Computed values

Ge7Si (space group P3m1), -2.25% uniaxial strain along [11-20]; GFN1-xTB (tight binding); lowest optical phonon frequency at Γ (imaginary shown as negative): 40.99 cm⁻¹
GeSiCSn (space group No. 156); r2SCAN+rVV10; electronic density of states near the Fermi level (within about 0.2 eV): 0.042 states/eV per atom
Sn2HfSiO8 (space group No. 156); PBE0; calculated smallest direct gap: 5.394 eV
Pb6Sn3Si (space group No. 160); PET-OMAD-S (machine-learned potential); G_Hill: 12.12 GPa; E_VRH: 32.56 GPa; single-crystal elastic constant C11: 51.11 GPa; single-crystal elastic constant C12: 25.73 GPa; single-crystal elastic constant C13: 24.57 GPa; single-crystal elastic constant C33: 59.19 GPa